## WHf3O8 (#65)
DFT-PBE results
cell volume per atom: 12.4 Å³ per atom

## Zn2HgMgS4 (#6)
DFT-PBEsol results
cell volume per atom: 21.5 Å³ per atom

## SnSi3 (#143)
GFN1-xTB (tight binding) results
cell volume per atom: 24.0 Å³ per atom

## BiAu2In (#187)
PET-MAD-S 1.6 (machine-learned potential) results
cell volume per atom: 23.9 Å³ per atom

## Bi2Sb2Se3Te3 (#8)
PBE+D3(BJ) results
cell volume per atom: 29.9 Å³ per atom

## Ta2AsP (#44)
SevenNet-l3i5 (machine-learned potential) results
cell volume per atom: 16.9 Å³ per atom

## GaBP2 (#115)
DFT-PBE results
cell volume per atom: 15.9 Å³ per atom

## InSc2AlO6 (R3)
DFT (LDA) results
cell volume per atom: 10.6 Å³ per atom